The etch step (*Si)2GeF2 + HF(g) + H2O(g) → (*Si)GeF3 + *SiH + H2O(g) (HF breaking the Ge-Si back bond, with H2O as the proton's relay; once the site has reacted with 1 HF) on Si0.5Ge0.5(100)(2×1) with one H per dimer atom (four-coordinate germanium site, initial bond distances 1.74 and 1.76 Å to fluorine, 2.39 and 2.39 Å to silicon, 1.22 nm² cell) was studied in transition-state theory on ωB97M-V//r2SCAN+rVV10 with a CCSD(T) cluster correction (remark: r2SCAN+rVV10 missed its lab check on barriers; a lower path may exist; one random arrangement of the alloy), where its log10 k (k in s⁻¹) at 25 °C, starting from the adsorbed state equals -24.9, its log10 k (k in s⁻¹) at 250 °C, starting from the adsorbed state equals -9.1 and its log10 k (k in s⁻¹) at 600 °C, starting from the adsorbed state equals -0.7. The etch step (*Si)2(*SiH)SiF + HF(g) + H2O(g) → (*Si)2SiF2 + *SiH2 + H2O(g) (HF breaking the Si-Si dimer bond, with H2O as the proton's relay) on Si(100)-(2×1) passivated with one H per dimer atom (two per dimer) (periodic surface cell, 1.18 nm² in area) was studied in transition-state theory on ωB97M-V//r2SCAN+rVV10 with a CCSD(T) cluster correction (remark: r2SCAN+rVV10 missed its lab check on barriers), where its log10 k (k in s⁻¹) at 25 °C, starting from the adsorbed state equals -8.8, its log10 k (k in s⁻¹) at 250 °C, starting from the adsorbed state equals -0.3 and its log10 k (k in s⁻¹) at 600 °C, starting from the adsorbed state equals 4.2.